CdZn2S3 (space group Imm2), (100) surface, 3.9 Å film
functional: DFT-PBEsol
γ_surf: 0.39 J/m2

Nb₄RuRhAl₆ (space group No. 164)
functional: DFT-HSE06
computed energy band gap: 0.00 eV

Ga₂SbS₄ (space group No. 87)
functional: DFT (LDA)
remark: doubtful: the average over energy may be far from the value at the Fermi level itself, and can even change the other way
N(E) within ~0.4 eV of E_F: 0.374 states/eV per atom

ordered PtSSe₀.₇₅Te₀.₂₅ (space group No. 156), neutral H interstitial (Hᵢ), supercell size: 36 atoms, reference: pure elements
functional: rVV10
E_form: 0.42 eV

Zr₃Au (space group No. 123), Li on the Au site (LiAu), 1 of 8 replaced
functional: BEEF-vdW
N(E) within ~0.4 eV of E_F: 0.889 states/eV per atom

Pt2Ni2Cu3Ru (space group I4mm)
functional: DFT-PBEsol
average volume per atom: 12.4 Å3/atom

Zr4Ag (space group I4/mmm), neutral Zr interstitial, 25-atom cell, Zr-rich
functional: DFT-PBEsol
E_form: 4.04 eV

V₂Mo, (110) film, roughly 11 angstroms thick
functional: DFT-PBEsol
work function Φ: 4.78 eV

ScPb₂BiO₆(010) surface (space group No. 14), film 5.8 angstroms in thickness
functional: HISS+SOC
ionization potential: 6.30 eV

Y₂Al (space group No. 62)
functional: DFT-r2SCAN
average volume per atom: 26.7 Å3/atom

BaSrTe2 (space group P4/mmm), neutral Sr-on-Ba antisite, 32-atom cell, from the pure elements
functional: DFT-r2SCAN
E_form: 0.09 eV

Sc₃Pd₂Ni(101̄0) surface (space group No. 164), film 11.8 angstroms in thickness
functional: DFT-PBEsol
computed energy band gap: 0.00 eV

IrCo, (010) film, t_film ≈ 8 Å, surface ∥ parent {0001}_hex, Ru replacing the outermost Co
functional: DFT-r2SCAN
remark: doubtful
net magnetization: 0.56 μ_B/atom

ordered Sc₀.₆Ga₀.₄N(010) surface (space group No. 71), film 4.4 angstroms in thickness
functional: HISS
computed energy band gap: 2.99 eV

MgIn₈(001) surface (space group No. 139), film 9.8 angstroms in thickness
functional: DFT-PBEsol
remark: doubtful
γ_surf: 0.41 J/m2

Ni₂PdAu₃Zn₆ (space group No. 107)
functional: DFT-r2SCAN
average volume per atom: 14.0 Å3/atom

NbVO5 (space group P4/nmm), neutral O vacancy (next to 1 Nb), 28-atom cell
functional: DFT-r2SCAN
average nearest-neighbor outward relaxation at the defect site: 0.397 Å
maximum host-atom displacement Δr_max: 0.397 Å

CoNiAg₁₄ (space group No. 65)
functional: DFT-r2SCAN
remark: doubtful: it includes the strain energy of another functional's geometry
mixing enthalpy with respect to I4/mmm NiAg₇ and I4/mmm CoAg₇: 2.054 meV/atom

Zn₂Ti₃O₈ (space group No. 12)
functional: DFT-HSE06
computed width of the largest electronic gap close to E_F: 3.937 eV
computed E_gap (HOMO-LUMO): 3.937 eV

SrRh2P2 (space group I4/mmm), neutral Sr vacancy, 25-atom cell
functional: r2SCAN-L
N(E) within ~0.4 eV of E_F: 0.627 states/eV per atom

Fe3Ni4Pd (space group Cmmm)
functional: PET-OMat-S (machine-learned potential)
average volume per atom: 11.8 Å3/atom

Mo7CrN8 (space group P3m1)
functional: DFT-HSE06
N(E) within ~0.4 eV of E_F: 0.276 states/eV per atom

InGa₅Se₅S (space group No. 8), neutral Ga monovacancy (VGa) (site 2 of 5), supercell size: 36 atoms, reference: pure elements
functional: r2SCAN+D3(BJ)
E_form: 3.39 eV

Cd3SbBr3 (space group Pm), Li substituting for Cd (site 1 of 3), 1 in 12
functional: DFT-PBEsol
remark: doubtful
substitution energy E_sub: -1.19 eV